With HSE06-D3(BJ)//r²SCAN+rVV10, we obtain for the reaction N-H* + RuCp2 → N-Ru(C5H5)* + CpH (RuCp2 = bis(cyclopentadienyl)ruthenium) on amorphous Si₂N₂O surface terminated with 1.7 NH₂, 3.4 OH and 3.4 NH groups per nm² (1.18 nm² of surface per supercell) (remark: not checked against measurements; its edge-sharing tetrahedra may be unusually reactive; one patch of a glass that a learned potential made; the slab has a lower form) a reaction energy (from the separated reactants to the adsorbed products) of 1.06 eV, a reaction energy (from the separated reactants to the separated products) of 2.64 eV and a desorption energy of the gaseous product of 1.59 eV. With optB88-vdW//r²SCAN+rVV10, we obtain for the reaction MoO2Cl2 → MoO2Cl* + Cl* at a full inhibitor layer of 1,3-diisopropylimidazol-2-ylidene (bound by IiPr → C9H15N2* + ½ H2; 1.7 per nm²) on clean TiN(100) (1.78 nm² of surface per supercell) (remark: not checked against measurements; its electronic state is in doubt) a reaction energy (from the separated reactants to the adsorbed products) of -3.19 eV. Calculations on the reaction [C6H5FN]* + HfCl4 → Cl* + [C6H5FN]HfCl3 at a full inhibitor layer of FC6H4NH2 (bound by FC6H4NH2 + OH* → C6H5NF* + H2O; 3.3 per nm²) on amorphous HfO₂ surface with an OH density of 6.7 nm⁻² (1.19 nm² of surface per supercell) with optB88-vdW//r²SCAN+rVV10 (remark: not checked against measurements; one patch of a glass that a learned potential made) yield a reaction energy (from the separated reactants to the separated products) of 0.14 eV. Calculations on the reaction [C2H3O2]* + CoCp(CO)2 → [C2H3O2]Co(C5H5)(CO)* + CO (CoCp(CO)2 = dicarbonyl(cyclopentadienyl)cobalt) at a full inhibitor layer of acetic acid (bound by AcOH + OH* → C2H3O2* + H2O; 3.4 per nm²) on amorphous SiO₂ surface with an OH density of 4.1 nm⁻² (1.45 nm² of surface per supercell) with HSE06-D3(BJ)//r²SCAN+rVV10 (remark: not checked against measurements; one patch of a glass that a learned potential made; the slab has a lower form) yield a reaction energy (from the separated reactants to the adsorbed products) of 1.11 eV and a reaction energy (from the separated reactants to the separated products) of 1.31 eV. Calculations on the reaction HfCp(NMe2)3 → C11H22HfN3* + H* (by C-H scission; HfCp(NMe2)3 = (cyclopentadienyl)tris(dimethylamido)hafnium) at a full inhibitor layer of aniline (bound by aniline → C6H6N* + ½ H2; 2.7 per nm²) on bare W(110) (1.48 nm² cell) with rev-vdW-DF2//r²SCAN+rVV10 (remark: not checked against measurements; a product has no bond to the surface, and might desorb) yield a reaction energy (from the separated reactants to the adsorbed products) of 0.05 eV. Calculations on the reaction MoF6 → MoF4* + F* + F* at a full inhibitor layer of pyridine (bound by pyridine → C5H4N* + ½ H2; 4.6 per nm²), less one molecule per cell, on clean Mo(110) surface (1.54 nm² of surface per supercell) with r²SCAN+rVV10 (remark: not checked against measurements; the inhibitors move aside, over an unknown barrier) yield a reaction energy (from the separated reactants to the adsorbed products) of -3.66 eV. Calculations on the reaction O-H* + HfCl4 → O-HfCl3* + HCl at a full inhibitor layer of aniline (bound by aniline + OH* → C6H6N* + H2O; 3.3 per nm²) on hydroxylated (0001) surface of hexagonal La₂O₃ with 10.0 OH groups per nm² (1.20 nm² of surface per supercell) with r²SCAN+rVV10 (remark: not checked against measurements; the slab has a lower form; the surface has many forms, and lower ones may exist) yield a reaction energy (from the separated reactants to the separated products) of 0.97 eV. Calculations on the reaction Ru(EtCp)2 → Ru(EtCp)* + EtCp* (Ru(EtCp)2 = bis(ethylcyclopentadienyl)ruthenium) at a full inhibitor layer of 1-hexene (bound by BuCHCH2 → C6H11* + ½ H2; 2.7 per nm²), less one molecule per cell, on clean Cu(111) surface (1.48 nm² of surface per supercell) with r²SCAN+rVV10 (remark: not checked against measurements; the inhibitors move aside, over an unknown barrier) yield a reaction energy (from the separated reactants to the adsorbed products) of 0.49 eV. With rev-vdW-DF2//r²SCAN+rVV10, we obtain for the reaction Hf(NMe2)4 → Hf(NMe2)3* + NMe2* (Hf(NMe2)4 = tetrakis(dimethylamido)hafnium) on bare cubic TaN(100), distorted (1.54 nm² cell) (remark: not checked against measurements; a structure isn't fully relaxed; its electronic state is in doubt; the ideal slab's distortion is peculiar to this cell) a reaction energy (from the separated reactants to the adsorbed products) of -3.52 eV. With optB88-vdW//r²SCAN+rVV10, we obtain for the reaction C6H11O* + H2O → C6H12O + OH* at a full inhibitor layer of 3-hexyne (bound by hexyne + H* → C6H11*; 2.7 per nm²) on amorphous MoO3 with 4.1 OH per nm² (a model of molybdenum's native oxide) (1.46 nm² cell) (remark: r2SCAN+rVV10 missed its lab check on layers' densities and losses; one patch of a glass that a learned potential made; the reference surface relaxed to a lower form) a reaction energy (from the separated reactants to the adsorbed products) of -0.11 eV, a reaction energy (from the separated reactants to the separated products) of 0.78 eV and a desorption energy of the gaseous product of 0.89 eV. Calculations on the reaction N-H* + Ru(EtCp)2 → N-Ru(EtCp)* + EtCpH (Ru(EtCp)2 = bis(ethylcyclopentadienyl)ruthenium) on β-Si3N4(0001) with 6.0 Si-H and 6.0 NH per nm² (1.50 nm² cell) with optB88-vdW//r²SCAN+rVV10 (remark: not checked against measurements; the gaseous product is hardly bound there) yield a reaction energy (from the separated reactants to the adsorbed products) of 1.57 eV. Calculations on the reaction O-[C6H11]* + MoO2Cl2 → O-MoOCl2(O[C6H11])* at a full inhibitor layer of 3-hexyne (bound by hexyne + H* → C6H11*; 2.7 per nm²) on OH-terminated a-WO₃ (4.1 OH/nm²) as a model for tungsten native oxide (1.46 nm² of surface per supercell) with rev-vdW-DF2//r²SCAN+rVV10 (remark: not checked against measurements; a surface atom is drawn up, over an unknown barrier; one patch of a glass that a learned potential made) yield a reaction energy (from the separated reactants to the adsorbed products) of 0.84 eV. Calculations on the reaction Ru(chd)(CO)2* + H2 → Ru(chd)(CO)2(H2) (which leaves the surface) on AlN(0001), with NH2 on three in four of the top Al atoms and NH3 on the rest, carrying the product of Ru(chd)(CO)3 → Ru(chd)(CO)2* + CO (1.00 nm² of surface per supercell) with r²SCAN+rVV10 (remark: not checked against measurements; the gaseous product is hardly bound there; the polar slab has an unscreened field; the surface rearranged as it relaxed) yield a reaction energy (from the separated reactants to the adsorbed products) of -0.15 eV. With optB88-vdW//r²SCAN+rVV10, we obtain for the reaction O-[C3H9Si]* + MoO2Cl2 → O-MoOCl2(O[C3H9Si])* at a full inhibitor layer of (dimethylamino)trimethylsilane (bound by SiMe3(NMe2) + H* → SiC3H9* + C2H7N; 2.8 per nm²), less one molecule per cell, on hydroxylated w-ZnO(0001) with 5.6 bridging OH nm⁻² (1.44 nm² of surface per supercell) (remark: not checked against measurements; other bonds change too; the polar slab has an unscreened field) a reaction energy (from the separated reactants to the adsorbed products) of -1.66 eV. Calculations on the reaction CoCp(CO)2 → Co(C5H5)(CO)* + CO* (CoCp(CO)2 = dicarbonyl(cyclopentadienyl)cobalt) on clean Co(0001) surface (0.84 nm² of surface per supercell) with rev-vdW-DF2//r²SCAN+rVV10 (remark: not checked against measurements) yield a reaction energy (from the separated reactants to the adsorbed products) of -2.72 eV. With HSE06-D3(BJ)//r²SCAN+rVV10, we obtain for the reaction Ge-H* + SiH3Cl → Ge-Cl* + SiH4 on (2×1)-reconstructed Si₀.₅Ge₀.₅(100) with each dimer atom capped by one H (1.22 nm² of surface per supercell) (remark: not checked against measurements; one random arrangement of the alloy) a reaction energy (from the separated reactants to the adsorbed products) of -0.21 eV, a reaction energy (from the separated reactants to the separated products) of 0.05 eV and a desorption energy of the gaseous product of 0.25 eV.